{"formula": "CHCCCHO* dissociation to CHCCCH* + O* at the (100) surface of iridium", "xc": "r²SCAN+rVV10//rev-vdW-DF2", "remark": "not checked against measurements", "energy change of the surface reaction, each species adsorbed on its own [eV]": -0.36}
{"formula": "surface reaction AlF(ads) + H(ads) → Al(ads) + HF(ads) on Rh(100)", "xc": "r²SCAN+rVV10//rev-vdW-DF2", "remark": "this method puts whole depositions too far uphill", "energy change of the surface reaction, each species adsorbed on its own [eV]": 2.27}
{"formula": "adsorbed HCOOH → adsorbed CHOH + adsorbed O on Ru(0001) bearing 1.9 adsorbed chd per nm²", "case": "1.59 nm² cell, chd: 1,3-cyclohexadiene", "xc": "r²SCAN+rVV10//rev-vdW-DF2", "remark": "not checked against measurements; an adsorbed state may be short-lived", "energy change of the surface reaction, each species adsorbed on its own [eV]": -0.90}
{"formula": "the reaction SiClF* → SiCl* + F* on Si-terminated HfSi(210) (axes b < c < a)", "xc": "rev-vdW-DF2", "remark": "not checked against measurements", "energy change of the surface reaction, each species adsorbed on its own [eV]": -0.23}
{"formula": "the reaction CHOH* → HCO* + H* on Al/Ru-terminated RuAl(110)", "xc": "rev-vdW-DF2", "remark": "not checked against measurements", "energy change of the surface reaction, each species adsorbed on its own [eV]": -0.90}
{"formula": "surface reaction AlH₂F* → AlH₂* + F* on aluminum-terminated D023-ZrAl₃(110)", "xc": "rev-vdW-DF2", "remark": "this method puts whole depositions too far uphill", "energy change of the surface reaction, each species adsorbed on its own [eV]": 0.23}
{"formula": "β-Si3N4(0001) with 6.0 NH2 and 6.0 NH per nm²", "case": "reaction N-SiHCl2* + NH2 → N-SiHCl(NH2)* + Cl (ligand's substitution by a radical; following N-H* + SiHCl3 → N-SiHCl2* + HCl; the grafted Si is bonded to one NH of the surface), 1.50 nm² cell", "xc": "HSE06-D3(BJ)//r²SCAN+rVV10 with a ωB97M-V cluster correction", "remark": "not checked against measurements", "energy of the separated products relative to the separated reactants [eV]": 0.09}
{"formula": "the reaction NiCl2* → NiCl* + Cl* on Ni-terminated δ-Ni2Si(100) (axes b < a < c) precovered with 5.7 Cl per nm²", "case": "1.05 nm² cell", "xc": "RPBE//rev-vdW-DF2", "remark": "this method puts whole depositions too far uphill; an adsorbed state may be short-lived; it may split as it lands", "energy change of the surface reaction, each species adsorbed on its own [eV]": -0.18}
{"formula": "La₂O₃ glass", "case": "reaction La-O + CH3OH → La-OCH3 + H-O of one molecule with one La-O bond, at one representative 2.48 Å La–O bond, attacked La coordinated by 7 O, leaving O by 4 La at 93°, 98° and 103° to that bond", "xc": "r²SCAN on r²SCAN+rVV10 geometries", "remark": "the same calculation in r2SCAN+rVV10 missed its lab check on reaction energies; a learned potential made the glass; other bonds change too; the search is unsure in glasses with a metal; the molecule falls apart with no barrier; the attacked bond doesn't fully break", "product-state energy with the free molecule plus empty glass as the zero of energy (negative = more stable) [eV]": 0.74}
{"formula": "formation of SiH₂I* and I* from SiH₂I₂* on the Co/Si-terminated CoSi(100) slab with Co preadsorbed at an areal density of 20.5 nm⁻²", "case": "slab cell with a surface area of 1.17 nm²", "xc": "r²SCAN+rVV10//rev-vdW-DF2", "remark": "not checked against measurements; the energy of spin polarization is rev-vdW-DF2's; an adsorbed state may be short-lived; it may split as it lands; the slab's lower magnetic state isn't used", "energy change of the surface reaction, each species adsorbed on its own [eV]": -3.08}
{"formula": "α-cristobalite SiO2(101) with 4.9 single silanols per nm²", "case": "reaction O-SiH3* + O → O-SiH2* + OH (hydrogen abstraction by a radical; following O-H* + SiH3(NiPr2) → O-SiH3* + HNiPr2; the grafted Si is bonded to one O of the surface), 1.63 nm² cell", "xc": "r²SCAN+rVV10", "remark": "not checked against measurements", "reaction energy with reactants and products at infinite separation [eV]": -0.61, "net energy change for adsorption plus surface reaction, starting from separated reactants and excluding product desorption [eV]": -1.12, "desorption energy of the gaseous byproduct [eV]": 0.52}
{"formula": "CH₃OH* + I* -> CH₃O* + HI* on Mo (111)", "xc": "r²SCAN+rVV10//rev-vdW-DF2", "remark": "not checked against measurements", "energy change of the surface reaction, each species adsorbed on its own [eV]": 1.42}
{"formula": "reaction NiCp(NO)* → Ni(NO)* + (Cp)* on Al-terminated NiAl(100)", "xc": "RPBE//rev-vdW-DF2", "remark": "this method puts whole depositions too far uphill; an adsorbate's ring lies on the surface, and has nearly left its metal", "energy change of the surface reaction, each species adsorbed on its own [eV]": -0.78}
{"formula": "SiH₃–H bond-breaking step SiH₄* → SiH₃* + H* on Si-terminated CoSi₂(111) with 0.7 iPr-dad nm⁻² preadsorbed", "case": "1.49 nm² cell, iPr-dad: 1,4-diisopropyl-1,4-diazabutadiene", "xc": "optB88-vdW//rev-vdW-DF2", "remark": "not checked against measurements", "energy change of the surface reaction, each species adsorbed on its own [eV]": -0.86}
{"formula": "amorphous silicon oxycarbide with 9% C and no H (modelled as Si42C10O64)", "case": "reaction Si-O + HBr → Si-Br + H-O of one molecule with one Si-O bond, at one 1.66 Å bond picked as typical, with the attacked Si bonded to 3 O and 1 C, and the leaving O to 2 Si at an angle of 129° to the bond", "xc": "rev-vdW-DF2 on r²SCAN+rVV10 geometries", "remark": "the same calculation in r2SCAN+rVV10 missed its lab check on reaction energies; the glass is a bond-switching model; the attacked bond doesn't fully break", "product-state energy with the free molecule plus empty glass as the zero of energy (negative = more stable) [eV]": 1.60}
{"formula": "Ta(CO)₂(ads) → Ta(CO)(ads) + CO(ads) on ε-TaN(101̄1) (N termination)", "xc": "rev-vdW-DF2", "remark": "this method puts whole depositions too far uphill", "energy change of the surface reaction, each species adsorbed on its own [eV]": 0.82}
{"formula": "GaN(101̄0) passivated with a single OH on every outermost Ga and a single H on every outermost N", "case": "etch step *NH + HI(g) → I (on 1 Ga) + *NH-H (HI splitting its H-I bond), A_cell = 0.99 nm²", "xc": "r²SCAN+rVV10", "remark": "not checked against measurements", "energy of reaction (infinitely separated reactants to product) [eV]": 0.84}
{"formula": "decomposition of chemisorbed or physisorbed Ti(CH₃)Cl₃ to surface-bound Ti(CH₂)Cl₃ and H on Si/Ti-terminated Ti₅Si₃(0001)", "xc": "optB88-vdW//rev-vdW-DF2", "remark": "this method puts whole depositions too far uphill; the program warned about an electronic state", "energy change of the surface reaction, each species adsorbed on its own [eV]": -1.22}
{"formula": "the reaction Mo(Cp)* → Mo* + (Cp)* on Si-terminated Mo5Si3(110)", "xc": "RPBE//rev-vdW-DF2", "remark": "this method puts whole depositions too far uphill", "energy change of the surface reaction, each species adsorbed on its own [eV]": 2.71}
{"formula": "decomposition of chemisorbed or physisorbed Ti(CH₃)Cl₂ to surface-bound Ti(CH₃)Cl and Cl on N/Ti-terminated TiN(100)", "xc": "optB88-vdW//rev-vdW-DF2", "remark": "this method puts whole depositions too far uphill", "energy change of the surface reaction, each species adsorbed on its own [eV]": 0.64}
{"formula": "La₂Si₂O₇ glass", "case": "reaction Si-O + CH3OH → Si-OCH3 + H-O of one molecule with one Si-O bond, lowest value found among bonds of this type", "xc": "r²SCAN on r²SCAN+rVV10 geometries", "remark": "the same calculation in r2SCAN+rVV10 missed its lab check on reaction energies; a learned potential made the glass; the search is unsure in glasses with a metal; includes a lasting rearrangement of the glass", "product-state energy with the free molecule plus empty glass as the zero of energy (negative = more stable) [eV]": -0.34}
{"formula": "the reaction HfHNF* → HfNF* + H* on Hf/N-terminated HfN(100)", "xc": "optB88-vdW//rev-vdW-DF2", "remark": "this method puts whole depositions too far uphill", "energy change of the surface reaction, each species adsorbed on its own [eV]": 0.52}
{"formula": "HfAl₂O₅ glass", "case": "reaction Hf-O + H2 → Hf-H + H-O of one molecule with one Hf-O bond, one typical site: 2.11 Å bond, attacked Hf with 8 O neighbors, leaving O with 2 Al and 1 Hf neighbors, angles to the bond 106° and 113°", "xc": "rev-vdW-DF2 on r²SCAN+rVV10 geometries", "remark": "the same calculation in r2SCAN+rVV10 missed its lab check on reaction energies; a learned potential made the glass; other bonds change too; the search is unsure in glasses with a metal; the attacked bond doesn't fully break", "product-state energy with the free molecule plus empty glass as the zero of energy (negative = more stable) [eV]": 2.11}
{"formula": "the reaction W(CH2)(CH3)5* → W(CH3)5* + CH2* on W(110)", "xc": "rev-vdW-DF2", "remark": "this method puts whole depositions too far uphill", "energy change of the surface reaction, each species adsorbed on its own [eV]": -1.46}